Simulation summary

Compound; Space group; Method; Result
Pt2In3; #164; PBEsol + SOC; "Drude plasma frequency in the a direction 5.5 eV; ωp (E ∥ c) 3.8 eV"
La3Ga4Cl; I4/mcm; r2SCAN meta-GGA; "Drude plasma frequency in the a direction 2.5 eV; ωp (E ∥ c) 2.8 eV"
LaPt4Ge12; #204; r2SCAN meta-GGA; "plasma frequency ωp 3.6 eV; root-mean-square Fermi velocity 0.37 ×10⁶ m/s; electron–phonon coupling-weighted log-average phonon energy ħω_log 12 meV; root-mean-square phonon energy ħω_2 weighted by electron–phonon coupling 16 meV; product λ⟨ω²⟩ of electron-phonon coupling strength and mean-square phonon energy 330 meV²; median phonon energy weighted by α²F(ω)/ω 13 meV"
Hf3C2N; #71; PBEsol + SOC; "plasma frequency ωp 5.7 eV; root-mean-square Fermi velocity 0.89 ×10⁶ m/s; Fermi-level density of states g(EF) summed over spin 0.19 per eV per atom; electron-phonon interaction constant λel-ph 0.34; electron–phonon transport coupling constant λtr 0.40; phonon energy at which the cumulative transport electron-phonon coupling reaches half its total 27 meV"